DFT results

crystal; space group; theory; result
TiVS2; Pmma; r²SCAN; "magnitude of the V quadrupole coupling constant 1.93 MHz; highest-frequency V NQR line 0.411 MHz"
Ca₂PtInO₆; P2₁/c; r²SCAN; "magnitude of the In quadrupole coupling constant 45.4 MHz; highest-frequency In NQR line 7.41 MHz"
Pd2ZnIn; P4/mmm; r²SCAN; "magnitude of the Zn quadrupole coupling constant 2.97 MHz; highest-frequency Zn NQR line 0.891 MHz; electric field gradient V_zz at In -0.70 ×10²¹ V/m²; electric field gradient asymmetry η at the indium nucleus 0.00; magnitude of the In quadrupole coupling constant 13.1 MHz; highest-frequency In NQR line 2.19 MHz"
Ti₃InO; Imma; r²SCAN; "magnitude of the O quadrupole coupling constant 0.431 MHz; highest-frequency O NQR line 0.122 MHz"
HfTi₂NiIr₂Al₃; Amm2; r²SCAN; "magnitude of the Ti quadrupole coupling constant 21.9 MHz; highest-frequency Ti NQR line 4.66 MHz; electric field gradient V_zz at Ni 2.47 ×10²¹ V/m²; electric field gradient asymmetry η at the nickel nucleus 0.04; magnitude of the Ni quadrupole coupling constant 9.69 MHz; highest-frequency Ni NQR line 4.85 MHz"
Rb3Ca2BiO6; C2/m; r²SCAN; "magnitude of the Bi quadrupole coupling constant 73.2 MHz; highest-frequency Bi NQR line 12.2 MHz"
Sr₂GaAlSe₅; Cmc2₁; r2SCAN+rVV10; "magnitude of the Al quadrupole coupling constant 2.52 MHz; highest-frequency Al NQR line 0.712 MHz"
Ba2Ru2As2N; C2/m; r²SCAN; "magnitude of the Ru quadrupole coupling constant 25.9 MHz; highest-frequency Ru NQR line 7.67 MHz; electric field gradient V_zz at As -6.47 ×10²¹ V/m²; electric field gradient asymmetry η at the arsenic nucleus 0.17; magnitude of the As quadrupole coupling constant 48.6 MHz; highest-frequency As NQR line 24.4 MHz"
CaMgSnO₄; Imma; r²SCAN; "magnitude of the Mg quadrupole coupling constant 6.33 MHz; highest-frequency Mg NQR line 1.69 MHz; electric field gradient V_zz at Sn -12.5 ×10²¹ V/m²; electric field gradient asymmetry η at the tin nucleus 0.64"
Sc₂Pd₂Zn₃; C2/m; r²SCAN; "magnitude of the Pd quadrupole coupling constant 161 MHz; highest-frequency Pd NQR line 48.3 MHz"
SrIr₂Zn₂B; P4/mmm; r²SCAN; "magnitude of the Zn quadrupole coupling constant 17.3 MHz; highest-frequency Zn NQR line 5.19 MHz; electric field gradient V_zz at B 2.15 ×10²¹ V/m²; electric field gradient asymmetry η at the boron nucleus 0.00; magnitude of the B quadrupole coupling constant 2.11 MHz; highest-frequency B NQR line 1.06 MHz"
Cu6ZnAl2; C2/c; r²SCAN; "magnitude of the Al quadrupole coupling constant 1.59 MHz; highest-frequency Al NQR line 0.467 MHz"
CrPd₂Pt₅; I4/mmm; r²SCAN; "magnitude of the Pd quadrupole coupling constant 10.7 MHz; highest-frequency Pd NQR line 3.01 MHz"
La₈CuAl₂; C2/m; r²SCAN; "magnitude of the Al quadrupole coupling constant 4.25 MHz; highest-frequency Al NQR line 1.20 MHz"
C₇H₄Cl₄FGaO; P2₁/m; r2SCAN+rVV10; "magnitude of the O quadrupole coupling constant 7.14 MHz; highest-frequency O NQR line 1.95 MHz; electric field gradient V_zz at F 26.8 ×10²¹ V/m²; electric field gradient asymmetry η at the fluorine nucleus 0.29"
Rb₂Ce₂ZrSe₆; C2/m; r2SCAN+rVV10; "magnitude of the Zr quadrupole coupling constant 3.30 MHz; highest-frequency Zr NQR line 0.904 MHz"